Simulation summary

Q: What does optB88-vdW//r²SCAN+rVV10 give for the reaction Hf(NMe2)4 → Hf(NMe2)3* + NMe2* (Hf(NMe2)4 = tetrakis(dimethylamido)hafnium) at a full inhibitor layer of bis(dimethylamino)dimethylsilane (bound by SiMe2(NMe2)2 + H* → SiC4H12N* + C2H7N; 1.4 per nm²), less one molecule per cell, on Cu2O(100) model of the Cu native oxide, with 5.6 bridging OH sites per nm² (1.43 nm² surface unit cell) (remark: not checked against measurements; from a constrained structure, not a true saddle)?
A: The transition-state energy referenced to the reactants at infinite separation is -0.99 eV and the surface reaction barrier starting from the adsorbed state is 0.61 eV.